With LDA (VWN), we obtain for orthorhombic InAlGa2Sc6N10 (Amm2, No. 38) (remark: doubtful: it includes the strain energy of another functional's geometry) an energy of mixing from Sc3GaAlN5 and Sc3GaInN5 in the I4mm structure of 8.597 meV/atom.